Calculations on CoCuAl2 (I4/mmm) with WC yield a DOS near E_F (about ±0.2 eV) of 0.492 states/eV per atom. Calculations on Hf2RuIr (Fm-3m) with r2SCAN+rVV10 yield a DOS near E_F (about ±0.2 eV) of 0.831 states/eV per atom and a mean magnitude of the group velocity on the Fermi surface of 4.169 10⁵ m/s. Calculations on ordered Cr2Al0.5Ga0.5 (Cmmm) with DFT-LDA yield a DOS near E_F (about ±0.2 eV) of 0.833 states/eV per atom. Calculations on Zr2AgAuZn4 (Amm2) with DFT (PBEsol) yield a DOS near E_F (about ±0.2 eV) of 0.473 states/eV per atom. Calculations on Nb4Mn (I4/m) with hybrid DFT (HSE06) yield a DOS near E_F (about ±0.2 eV) of 0.744 states/eV per atom, a G_H of 40.94 GPa, an E_VRH of 114.7 GPa, an elastic constant C11 of 234.5 GPa, an elastic constant C12 of 179.1 GPa and an elastic constant C13 of 156.0 GPa. With revTPSS, we obtain for Nb5Ir4Pd (P4/mmm) a DOS near E_F (about ±0.2 eV) of 0.816 states/eV per atom. Calculations on Ru7Al (Fm-3m) (at the lattice parameters of Co7Al) with DFT (r2SCAN) yield a DOS near E_F (about ±0.2 eV) of 0.826 states/eV per atom. Calculations on rocksalt cerium nitride ((111) plane strained biaxially by +1%, remaining dimensions unchanged) with PBEsol+D3(BJ)+SOC yield a DOS near E_F (about ±0.2 eV) of 1.762 states/eV per atom and a mean magnitude of the group velocity on the Fermi surface of 1.606 10⁵ m/s. With DFT (r2SCAN), we obtain for YP (yttrium phosphide) (Fm-3m) a DOS near E_F (about ±0.2 eV) of 0.075 states/eV per atom. Calculations on In3GaAs3P (P4/mmm) with hybrid DFT (HSE06) yield a DOS near E_F (about ±0.2 eV) of 0.440 states/eV per atom. With DFT (r2SCAN), we obtain for ZrRu5Si4 (P4/mmm) a DOS near E_F (about ±0.2 eV) of 0.361 states/eV per atom. Calculations on MnCoNbSi2 (I-4m2) with hybrid DFT (HSE06) (remark: not the ground state) yield a DOS near E_F (about ±0.2 eV) of 0.253 states/eV per atom, a DOS spin polarization near E_F of -36.37 % and a maximum local spin moment of 3.346 μ_B. Calculations on In3Se (I4/mmm) with MS1 yield a DOS near E_F (about ±0.2 eV) of 0.326 states/eV per atom. With mBEEF, we obtain for FePtSi (P6_3/mmc) a DOS near E_F (about ±0.2 eV) of 0.644 states/eV per atom, a DOS spin polarization near E_F of -61.17 % and a maximum local spin moment of 2.828 μ_B. With WC, we obtain for MgPtGa (I4mm) a DOS near E_F (about ±0.2 eV) of 0.279 states/eV per atom and a mean magnitude of the group velocity on the Fermi surface of 8.397 10⁵ m/s. With LAK, we obtain for Pd3Au (Cmmm) a DOS near E_F (about ±0.2 eV) of 1.362 states/eV per atom and a mean magnitude of the group velocity on the Fermi surface of 2.758 10⁵ m/s. With DFT (r2SCAN), we obtain for HfV2Te4 (C2/m) (remark: not the ground state) a DOS near E_F (about ±0.2 eV) of 0.424 states/eV per atom, a DOS spin polarization near E_F of 18.73 % and a maximum local spin moment of 2.347 μ_B. With AM05, we obtain for IrRhSi2 (P2_1/m) (remark: doubtful: the average over energy may be far from the value at the Fermi level itself, and can even change the other way) a DOS near E_F (about ±0.2 eV) of 0.346 states/eV per atom. Calculations on IrPt4Al5 (P4/mmm) with DFT (PBEsol) yield a DOS near E_F (about ±0.2 eV) of 0.385 states/eV per atom. Calculations on Ti2CoAl4 (Cm) with hybrid DFT (HSE06) yield a DOS near E_F (about ±0.2 eV) of 0.435 states/eV per atom. Calculations on In4BPAs4 (Imm2) with TPSS yield a DOS near E_F (about ±0.2 eV) of 0.066 states/eV per atom. With hybrid DFT (HSE06), we obtain for Mo3Ru3Ga2 (R3m) (biaxial ε_∥ = +2%, (0001) plane) a DOS near E_F (about ±0.2 eV) of 0.146 states/eV per atom, an energy relative to the unstrained structure of 15.64 meV/atom and a mean biaxial stress (tension positive) of 8.531 GPa. With DFT (PBEsol), we obtain for CaLaNi4Ge4 (P4/mmm) a DOS near E_F (about ±0.2 eV) of 0.756 states/eV per atom, a G_H of 41.62 GPa, an E_VRH of 110.8 GPa, an elastic constant C11 of 188.5 GPa, an elastic constant C12 of 59.22 GPa and an elastic constant C13 of 82.06 GPa. Calculations on Ti5TaSb2 (P-4m2) (-1% uniaxial strain along [001]) with AM05 (remark: doubtful: the average over energy may be far from the value at the Fermi level itself, and can even change the other way) yield a DOS near E_F (about ±0.2 eV) of 1.565 states/eV per atom.